| Compound | Theory | Remark | Rate constant k_ex(25 °C) per path for exchange with a surface atom [s⁻¹] | Rate constant k_ex(100 °C) per path for exchange with a surface atom [s⁻¹] | Rate constant k_ex(250 °C) per path for exchange with a surface atom [s⁻¹] | Rate constant k_ex(400 °C) per path for exchange with a surface atom [s⁻¹] |
|---|---|---|---|---|---|---|
| one adsorbed Y atom on an Al(100) substrate | transition-state theory on r²SCAN+rVV10 | this method missed its lab check on barriers; the prefactor is assumed, and may be tenfold off | 590000 | 1.3e+07 | 4.2e+08 | 2.9e+09 |